{"formula": "AgCu3", "sg": "Pmmn, #59", "case": "using the AgAl3 cell parameters", "xc": "DFT (PBEsol)", "density of states within about 0.2 eV of the Fermi level [states/eV per atom]": 0.360}
{"formula": "InAlBSb3", "sg": "P1, #1", "case": "Cm-type order, 71% pairs of dissimilar atoms", "xc": "DFT (PBEsol)", "volume [Å³/atom]": 26.5}
{"formula": "Cs2SnPbSe6", "sg": "P1, #1", "case": "biaxially strained by +2% in the (001) plane", "xc": "HSE06 hybrid DFT", "remark": "doubtful: it relaxed to a cell whose proportions differ from the given one's by over 8%", "calculated band gap [eV]": 1.43}
{"formula": "YZrPt6", "sg": "P4/mmm, #123", "xc": "MACE-MPA-0 (machine-learned potential)", "bulk modulus [GPa]": 210}
{"formula": "TiPd5Si", "sg": "P4/mmm", "xc": "HSE06 hybrid DFT", "density of states within about 0.2 eV of the Fermi level [states/eV per atom]": 0.340, "shear modulus (Hill average) [GPa]": 74.34, "Young's modulus (Hill average) [GPa]": 197.4, "elastic constant C11 [GPa]": 263.6, "elastic constant C12 [GPa]": 169.3, "elastic constant C13 [GPa]": 140.8}
{"formula": "Ba2HfSe4", "sg": "P21/m, #11", "case": "+2.25% shear, axes [100] and [010]", "xc": "r²SCANh", "calculated smallest direct gap [eV]": 3.100}
{"formula": "zinc(II) sulfide", "sg": "P63mc, #186", "case": "uniaxial strain ∥ [11-20]: +2.4%, transverse dimensions constant", "measured": "unstrained ZnS (phase not stated): band gap = 3.68 eV (300 K, direct)", "xc": "HSE06 hybrid DFT", "calculated band gap [eV]": 3.24}
{"formula": "Pt3ZrTeSe7", "sg": "P3m1, #156", "case": "+3% uniaxial strain parallel to [11-20]", "xc": "MS1", "density of states within about 0.4 eV of the Fermi level [states/eV per atom]": 0.256}